At the DFT-r2SCAN level, a (101) slab of tetragonal Ho2CoIn8 (P4/mmm) (top layer In, then In and Ho and, on the other side, top layer In, then Ho) shows an average surface energy of the two slab faces of 0.97 J m-2 and a mean tensile surface stress averaged over in-plane directions of 1.6 N/m.
At the DFT-r2SCAN level, a (100) slab of tetragonal Sc3Mg2 (P4/mmm) (top layer 5 Sc, then ScMg4 and, on the other side, top layer ScMg4, then 5 Sc) shows an average surface energy of the two slab faces of 1.15 J m-2 and a mean tensile surface stress averaged over in-plane directions of 1.5 N/m.
According to DFT-r2SCAN, a (110) slab of tetragonal Ca5AuZn2 (I4/mcm) (top layer Zn, then 2 Ca and, on the other side, top layer Ca4Zn2, then Zn) has an average surface energy of the two slab faces of 0.75 J m-2 and a mean tensile surface stress averaged over in-plane directions of 0.4 N/m.
According to DFT-r2SCAN, a (-112) slab of triclinic Y11Nb3O24 (P1) (top layer O, then 5 O and, on the other side, top layer O, then 3 O) has an average surface energy of the two slab faces of 0.93 J m-2, an energy of occupied surface states above the valence band maximum of 0.50 eV and a mean tensile surface stress averaged over in-plane directions of 1.8 N/m.
According to DFT-r2SCAN, the (110) surface of BiRuO4 (C2/c) (ending in O over Ru and, on the other side, ending in O over Bi) has an average surface energy of the two slab faces of 0.92 J m-2 and a mean tensile surface stress averaged over in-plane directions of -1.9 N/m.
According to DFT-r2SCAN, a (001) slab of monoclinic La2Ni2Zn3Al (Cm) (top layer Zn, then La and, on the other side, top layer Zn, then LaNi) has an average surface energy of the two slab faces of 1.28 J m-2 and a mean tensile surface stress averaged over in-plane directions of 0.5 N/m.
At the DFT-r2SCAN level, a (011) slab of orthorhombic MnCoAl12 (Amm2) (top layer Al, then 2 Al, 2 Al, Al and Mn and, on the other side, top layer Al, then 2 Al, 2 Al, Al and Co) shows an average surface energy of the two slab faces of 1.27 J m-2 and a mean tensile surface stress averaged over in-plane directions of 1.9 N/m.
At the r2SCAN+U level, a (01-12) slab of rhombohedral MnSc2SnO6 (R3) (top layer 2 O, then Mn and, on the other side, top layer O, then O and 2 Sc) shows an average surface energy of the two slab faces of 1.33 J m-2, an energy of occupied surface states above the valence band maximum of 0.51 eV, a depth of empty surface states below the conduction band minimum of 0.90 eV and a mean tensile surface stress averaged over in-plane directions of 0.2 N/m.
At the DFT-r2SCAN level, a (001) slab of orthorhombic Mo2NiB2 (Immm) (top layer half a layer of Mo, then Mo and, on the other side, top layer half a layer of Mo, then NiB2) shows an average surface energy of the two slab faces of 3.83 J m-2 and a mean tensile surface stress averaged over in-plane directions of 2.4 N/m.
At the DFT-r2SCAN level, the (0001) surface of Ni3N (P6322) (ending in N over 3 Ni and, on the other side, ending in 3 Ni over N) shows an average surface energy of the two slab faces of 2.00 J m-2 and a mean tensile surface stress averaged over in-plane directions of 2.5 N/m.
According to DFT-r2SCAN, the (0001) surface of Zr6FeAl2 (P-62m) (ending in Zr3Fe over Zr3Al2 and, on the other side, ending in Zr3Al2 over Zr3Fe) has an average surface energy of the two slab faces of 1.79 J m-2 and a mean tensile surface stress averaged over in-plane directions of 1.7 N/m.
At the DFT-r2SCAN level, the (101) surface of SrSi6N8 (Imm2) (ending in half a plane of Sr over 2 N) shows an average surface energy of the two slab faces of 2.20 J m-2 and a mean tensile surface stress averaged over in-plane directions of 0.8 N/m.
According to r2SCAN+rVV10, the (211) surface of La3Se4 (I-43d) (ending in half a plane of Se over Se and La) has an average surface energy of the two slab faces of 0.84 J m-2 and a mean tensile surface stress averaged over in-plane directions of 0.8 N/m.
According to DFT-r2SCAN, a (001) slab of tetragonal CdBeS2 (I-42d) (top layer Cd (out of CdBe), then 2 S and, on the other side, top layer Be (out of CdBe), then 2 S) has an average surface energy of the two slab faces of 0.80 J m-2, a depth of empty surface states below the conduction band minimum of 0.15 eV and a mean tensile surface stress averaged over in-plane directions of -0.3 N/m.
According to DFT-r2SCAN, a (001) slab of orthorhombic Ba2IrCuAl4 (Amm2) (top layer Ba, then 2 Al and Ir and, on the other side, top layer Ba, then 2 Al and Cu) has an average surface energy of the two slab faces of 0.69 J m-2 and a mean tensile surface stress averaged over in-plane directions of 0.7 N/m.
According to r2SCAN+rVV10, a (100) slab of cubic Y2ZnSe4 (Fd-3m) (top layer half a layer of Zn, then Y2Se4) has an average surface energy of the two slab faces of 0.64 J m-2, an energy of occupied surface states above the valence band maximum of 0.32 eV and a mean tensile surface stress averaged over in-plane directions of -0.1 N/m.
According to DFT-r2SCAN, a (100) slab of tetragonal Pd5ZnSe (P4/mmm) (top layer Pd3Se, then Pd2Zn and, on the other side, top layer Pd2Zn, then Pd3Se) has an average surface energy of the two slab faces of 1.26 J m-2 and a mean tensile surface stress averaged over in-plane directions of 1.3 N/m.
According to DFT-r2SCAN, a (101) slab of tetragonal Ti2Pt2GaBi (I-42d) (top layer Pt, then TiBi and, on the other side, top layer TiBi, then Pt) has an average surface energy of the two slab faces of 1.57 J m-2, an energy of occupied surface states above the valence band maximum of 0.26 eV, a depth of empty surface states below the conduction band minimum of 0.46 eV and a mean tensile surface stress averaged over in-plane directions of 2.1 N/m.
According to DFT-r2SCAN, a (100) slab of orthorhombic ordered Mg0.5Zn0.5O (Pmc21) (top layer ZnO, then MgO and, on the other side, top layer MgO, then ZnO) has an average surface energy of the two slab faces of 1.38 J m-2, an energy of occupied surface states above the valence band maximum of 0.34 eV and a mean tensile surface stress averaged over in-plane directions of -0.5 N/m.
According to DFT-r2SCAN, the (100) surface of Mg2CoIr5B2 (P4/mbm) (ending in B over Ir and, on the other side, ending in Mg over Ir) has an average surface energy of the two slab faces of 2.37 J m-2 and a mean tensile surface stress averaged over in-plane directions of 1.4 N/m.
According to DFT-r2SCAN, a (110) slab of orthorhombic perovskite EuNbO3 (top layer Nb, then O and, on the other side, top layer O, then EuO) has an average surface energy of the two slab faces of 1.36 J m-2 and a mean tensile surface stress averaged over in-plane directions of 1.1 N/m.
According to DFT-r2SCAN, a (101) slab of tetragonal MgZr3N4 (I4/mmm) (top layer ZrN, then MgN and, on the other side, top layer ZrN, then ZrN and MgN) has an average surface energy of the two slab faces of 2.29 J m-2 and a mean tensile surface stress averaged over in-plane directions of 2.0 N/m.
At the DFT-r2SCAN level, a (0001) slab of stumpflite (PtSb) (top layer Pt, then Sb and, on the other side, top layer Sb, then Pt) shows an average surface energy of the two slab faces of 0.68 J m-2 and a mean tensile surface stress averaged over in-plane directions of 2.2 N/m.
According to DFT-r2SCAN, a (111) slab of antiperovskite Mn3PdN (Pm-3m) (top layer Mn3Pd, then N and, on the other side, top layer N, then Mn3Pd) has an average surface energy of the two slab faces of 1.72 J m-2 and a mean tensile surface stress averaged over in-plane directions of 0.6 N/m.